DFT results

Crystal; Space group; Theory; Remark; Result
orthorhombic Rb2Li2CaZnSe4; C222; PBEsol; -; calculated minimum vertical band gap 2.314 eV
LaAuZn2Sn; I4mm; r2SCAN; without LO-TO splitting; highest-frequency Γ mode without LO–TO splitting 176 cm⁻¹